Computed values

rhombohedral Pt₃GaB in #155, (0001) slab by DFT (r2SCAN) → work function 5.03 eV
MAX-phase Hf₂SnN by DFT (LDA) → G-modulus 89 GPa, elastic modulus (E) 228 GPa
cubic ordered Mg₀.₇₅Hg₀.₂₅Te in #215, temperature: 300 by DFT-PBEsol → largest principal value of the PBEsol BTE lattice thermal conductivity tensor at room temperature 2.20 W/(m K), orientation-averaged κ_ph at room temperature with all elements monoisotopic, from PBEsol Boltzmann transport 2.23 W/(m K), τ_4ph⁻¹/τ_tot⁻¹ of heat-carrying modes (300 K, BTE, PBEsol) 25.2 %, phonon mean free path at 50% cumulative lattice thermal conductivity at room temperature (BTE, PBEsol) 27.1 nm, phonon thermal conductivity in the a direction at room temperature from the BTE with PBEsol force constants 2.20 W/(m K), PBEsol phonon thermal conductivity in the b direction at room temperature from Boltzmann transport theory 2.20 W/(m K)
Sr3Pd2 in I4/mmm, (107) surface by r²SCAN+rVV10 → γ_surf 0.64 J/m^2
fcc Ca in Fm-3m by Meep, on r²SCAN → dense-line contrast of the mask 96.4 %, mask ΔBF between two pitches 22.2 nm
orthorhombic Rb₂MnO₄ in #62 by r²SCAN+U → calculated direct gap E_g^dir 0.35 eV
triclinic SrAs₂P in #2, temperature: 300 by DFT (r2SCAN) (remark: without scattering by electrons; metallic, and in good metals electrons carry most of the heat; the lattice part leaves out scattering by electrons, so may be too high) → lattice thermal conductivity along the most conductive direction at room temperature (BTE, r2SCAN) 3.78 W/(m K), κ_L (avg., isotopically pure, 300 K, r2SCAN-BTE) 2.78 W/(m K), r2SCAN phonon thermal conductivity in the a direction at room temperature from Boltzmann transport theory 3.73 W/(m K), κ_ph(300 K) parallel to b from the Peierls–Boltzmann equation at the r²SCAN level 2.72 W/(m K), lattice contribution to the c-axis thermal conductivity at room temperature from Boltzmann transport theory at the r2SCAN level 2.13 W/(m K)
orthorhombic HfPtSi in #62 by DFT (r2SCAN) → density 13.90 g/cm3, decomposition energy (negative if stable) -97 meV per atom, atomization energy per atom 6.73 eV per atom, total density of states (TDOS) at E_F 0.07 per eV per atom